Calculated properties

a learned potential (on structures that it relaxed and DFT didn't) gives SrMg4Ga2 (Cmmm) (ion: N, by: interstitial, directions: 1) a migration barrier for interstitial N along the easiest path, by a learned potential of 0.86 eV.